1. ZrN (100)/Ba2ZnSb2 (010) stack: r²SCAN+rVV10 with HSE06 band edges (remark: this method failed a lab check: a barrier's change between two metals on one substrate) electron Schottky barrier 0.12 eV, hole Schottky barrier 0.50 eV
2. CdS (0001)/RhSn2 interface: r²SCAN with HSE06 band edges (remark: this method failed its lab check) electron Schottky barrier 0.22 eV, hole Schottky barrier 1.94 eV